Calculations on the (11-20) surface of Rh-Co-Ni compound Rh2Co3Ni (P3m1, trigonal) (3.9-Å-thick slab) with vdW-DF-cx (remark: doubtful: it includes the strain energy of another functional's geometry) yield an E_surf of 3.1 J m-2.
With DFT-PBEsol, we obtain for Y2Lu2S3O4 (Amm2) an electron effective mass of 0.33 mₑ.
With PET-MAD-S 1.6 (machine-learned potential), we obtain for a tin-on-aluminum substitution (Sn_Al) (site 2 of 3) in Al3P2As (Cmc2_1, orthorhombic) (1-in-36 replacement) an energy of substitution of 1.2 eV.
Calculations on CsKZn2As2 (cesium potassium zinc arsenide) (P-3m1, trigonal) with DFT-PBEsol yield a hole conductivity effective mass (directional harmonic mean) of 0.081 mₑ, an arithmetic mean of the Voigt and Reuss shear moduli of 23.62 GPa, an isotropic Young's modulus in the Voigt–Reuss–Hill (VRH) scheme of 57.62 GPa, an elastic tensor component C11 of 96.61 GPa and an elastic tensor component C12 of 28.64 GPa.
With r²SCAN+rVV10, we obtain for the (110) surface of body-centered tetragonal gallium (14.0-Å-thick slab) a workfunction of 4.4 eV. When Ga (phase not stated) is measured, the work function is 4.2 eV (polycrystal or average over low-index faces).
Calculations on a phosphorus-on-sulfur substitution (P_S) (site 2 of 3) in Ga6Al2Se5S3 (P3m1, trigonal) (1-in-9 replacement) with r²SCAN+D3(BJ) yield a computed largest energy gap near the Fermi level of 0.612 eV and a computed ε(lowest unoccupied) − ε(highest occupied) of 0.273 eV.
Calculations on a copper-on-platinum substitution (Cu_Pt) (6-fold site) in Pt3Se4 (platinum selenide) (I4_1/amd, tetragonal) (1-in-12 replacement) with DFT (r2SCAN) yield an electronic DOS in a window of about ±0.4 eV centered on the Fermi energy of 0.375 states/eV per atom.
Calculations on the Ti-Mo-Pt-Al compound TiMo5PtAl (Pmm2, orthorhombic) with MACE-MPA-0 (machine-learned potential) yield a formation energy per atom of -0.3 eV per atom.
Calculations on the (100) surface of Au3Ge2 (gold germanide) (P-1, triclinic) (9.8-Å-thick slab) with BEEF-vdW yield a workfunction of 4.7 eV.
Calculations on the (100) surface of Ga3Al2Sb5 (C2) (19.4 Å film) with rev-vdW-DF2 (remark: doubtful: it includes the strain energy of another functional's geometry) yield an E_surf of 0.8 J m-2.
Calculations on a neutral phosphorus vacancy (Vac_P) in HfV2P (hafnium vanadium phosphide) (Cmcm, orthorhombic) (supercell size: 24 atoms, reference: pure elements) with DFT (LDA) (remark: doubtful: it includes the strain energy of another functional's geometry) yield a formation energy of 5.9 eV.
With MACE-MPA-0 (machine-learned potential), we obtain for the Ta-Mo compound Ta3Mo13 (Pm-3m, cubic) an arithmetic mean of the Voigt and Reuss shear moduli of 106.0 GPa, an isotropic Young's modulus in the Voigt–Reuss–Hill (VRH) scheme of 285.2 GPa, an elastic tensor component C11 of 527.2 GPa, an elastic tensor component C12 of 198.0 GPa, an elastic tensor component C44 of 78.34 GPa and a highest Γ-point phonon frequency of the simulation cell of 244.3 cm-1.